YI3, sheet by r2SCAN -> EA 3.4 eV